Simulation summary

| Crystal | System | Functional | Remark | Result |
|---|---|---|---|---|
| a free-standing (100) film of 4 cation layers cut from cubic (fluorite, Fm-3m) CeO2 | bare | r²SCAN+rVV10 | not checked against measurements | mean Bader charge of the cations in cation layer 1, counted inward from the surface and averaged over the two faces 2.33 e; mean Bader charge of the cations in cation layer 2, counted inward from the surface and averaged over the two faces 2.38 e |
| a free-standing (100) film of 6 cation layers cut from antipolar orthorhombic (Pbca) Hf0.5Zr0.5O2 | indexed on a 10.0 × 5.2 × 5.1 Å cell, Hf and Zr in alternate planes, with 2 HCl taken up on each face per 27 Å² cell | r²SCAN+rVV10 | not checked against measurements | mean Bader charge of the cations in cation layer 1, counted inward from the surface and averaged over the two faces 2.62 e; mean Bader charge of the cations in cation layer 2, counted inward from the surface and averaged over the two faces 2.67 e; mean Bader charge of the cations in cation layer 3, counted inward from the surface and averaged over the two faces 2.67 e |
| unsupported (100) film of bct (P42/mnm) AlN, 6 cation layers thick | 5.3 × 5.3 × 3.1 Å cell setting, 2×1 lateral supercell, uptake of 2 HF per 33 Å² of each surface | r²SCAN+rVV10 | not checked against measurements | mean Bader charge of the cations in cation layer 1, counted inward from the surface and averaged over the two faces 2.43 e; mean Bader charge of the cations in cation layer 2, counted inward from the surface and averaged over the two faces 2.42 e; mean Bader charge of the cations in cation layer 3, counted inward from the surface and averaged over the two faces 2.42 e |
| a free-standing (201) film of 8 cation layers cut from antipolar orthorhombic (Pbca) ZrO2 | indexed on a 10.1 × 5.3 × 5.1 Å cell, with 6 H2O taken up on each face per 75 Å² cell | r²SCAN+rVV10 | not checked against measurements | mean Bader charge of the cations in cation layer 1, counted inward from the surface and averaged over the two faces 2.68 e; mean Bader charge of the cations in cation layer 2, counted inward from the surface and averaged over the two faces 2.68 e; mean Bader charge of the cations in cation layer 3, counted inward from the surface and averaged over the two faces 2.68 e; mean Bader charge of the cations in cation layer 4, counted inward from the surface and averaged over the two faces 2.68 e |